formula & space group & case & theory & remark & result & expt. \\
\hline
carbon dioxide-III & - & - & HSE06+D3 & - & energy relative to the Pa-3 phase 7.18 meV atom⁻¹ & - \\
Pd6Cd & R-3 & - & GGA-PBEsol & - & min. optical phonon freq. at Γ (imag. as negative) 37.77 1/cm & - \\
C10H8Br2Cl2Bi2Pt & P-1 & - & r²SCAN+D3(BJ) & doubtful: the gap is so narrow that the bands may be crossed or inverted & calculated band-gap energy 0.13 eV & - \\
NiAs-type BaO & P63/mmc & -2.4% biaxial strain in the (11-20) plane, other dimensions held & revM06 & - & calculated band-gap energy 5.41 eV & unstrained BaO (Fm-3m): band gap = 3.9 eV \\
Sr3Ta2O3S4 & P6_3 & - & BEEF-vdW & - & calculated band-gap energy 0.00 eV & - \\
WIr2Co & Amm2 & - & HSE & doubtful & mean atomic volume 13.8 Å³ per atom & - \\
LaSi4C4 & P-6m2 & - & r²SCAN & - & density 2.997 g cm⁻³; average nearest-neighbor distance 1.926 Å; lattice constant a 6.242 Å; cell length c 4.914 Å; Si-site bond length averaged over the 3 nearest neighbours 1.802 Å & - \\
ZrTi3Bi2P2 & P3m1 & - & GGA-PBEsol & - & mean atomic volume 19.0 Å³ per atom & - \\
VRu2MoN4 & P-3m1 & - & r²SCAN & - & density 8.696 g cm⁻³; average nearest-neighbor distance 2.098 Å; lattice constant a 2.839 Å; cell length c 11.08 Å; V-site bond length averaged over the 6 nearest neighbours 2.007 Å & - \\
KTlBiH & P3m1 & - & HSE & - & mean atomic volume 30.6 Å³ per atom & - \\
Mo4Te7Se & Cm & ε_biax = -2.4% in the (100) plane & r²SCAN & - & calculated direct gap Eg,dir 0.962 eV & - \\
copper aluminate & P-42m & - & GGA-PBEsol & - & net magnetic moment μ 0.14 μB/atom & - \\
PdCo2Sn2 & Pmma & - & MACE-MPA-0 (machine-learned potential) & - & min. optical phonon freq. at Γ (imag. as negative) 53.72 1/cm & - \\
niobium diselenide & Pa-3 & - & LAK & doubtful: it includes the strain energy of another functional's geometry & ΔEf -0.43 eV/atom & - \\
Cs2PtF5 & P4/mmm & - & mTASK & - & 193 nm refractive index 1.682; Im(ñ) at 193 nm 0.080 & - \\
AlTaNi2 & P4/mmm & - & HSEsol & doubtful & avg. Fermi velocity vF 6.102 10⁵ m/s & - \\